Calculated properties

Calculations on an H on metal at an O vacancy holding one H (charge -1; with two electrons trapped on metals) in amorphous ternary oxide containing gallium and zinc in a mole ratio of 1 to 5 with r2SCAN (remark: such values missed their lab check, which had only other elements; a learned potential made the glass; some sites may ionize in a larger cell; some sites aren't minima in HSE06; most sites are probably less stable than at charge +1) yield a size of the quadrupole coupling C_Q of ²H, mean over the 6 sites where it's bonded to 3 Zn of 0.042 MHz.
Calculations on a hydroxyl's H at interstitial H (charge -1; with two electrons trapped on metals) in amorphous In-Ga-Zn-O (In:Ga:Zn = 3:1:1) with LAK on r2SCAN geometries (remark: such values missed their lab check, which had only other elements; a learned potential made the glass; most sites may ionize in a larger cell; some sites aren't minima in HSE06; most sites include a lasting rearrangement of the glass; most sites are probably less stable than at charge +1) yield an arithmetic mean of the ²H C_Q magnitudes at the 4 sites where the O carrying the H is bound to 1 In and 2 Zn of 0.204 MHz.
Calculations on a hydroxyl's H at interstitial H (charge -1; with two electrons trapped on metals) in amorphous In-Zn oxide (In:Zn = 5:1) with r2SCAN (remark: such values missed their lab check, which had only other elements; a learned potential made the glass; most sites may ionize in a larger cell; some sites aren't minima in HSE06; most sites include a lasting rearrangement of the glass; most sites are probably less stable than at charge +1) yield a site-averaged ²H NMR quadrupolar coupling magnitude C_Q (29 sites) of 0.214 MHz, a min. absolute ²H QCC (C_Q, 29 sites) of 0.104 MHz, an unsigned quadrupolar coupling C_Q of the ²H nucleus, greatest value among 29 sites of 0.283 MHz, a 1σ variation over 29 sites in the unsigned ²H NMR quadrupolar coupling C_Q of 0.052 MHz, an arithmetic mean of the ²H C_Q magnitudes at the 7 sites where the O carrying the H is bound to 2 In and 1 Zn of 0.202 MHz and a mean ²H abs(C_Q), 12 sites whose O is bonded to 3 In of 0.227 MHz.
With LAK on r2SCAN geometries, we obtain for an H on metal at an O vacancy holding two H (charge 0) in amorphous In-Ga-Zn-O (In:Ga:Zn = 2:3:1) (remark: such values missed their lab check, which had only other elements; a learned potential made the glass; some sites include a lasting rearrangement of the glass) a site-averaged ²H NMR quadrupolar coupling magnitude C_Q (16 sites) of 0.077 MHz, a min. absolute ²H QCC (C_Q, 16 sites) of 0.039 MHz, an unsigned quadrupolar coupling C_Q of the ²H nucleus, greatest value among 16 sites of 0.112 MHz and a 1σ variation over 16 sites in the unsigned ²H NMR quadrupolar coupling C_Q of 0.019 MHz.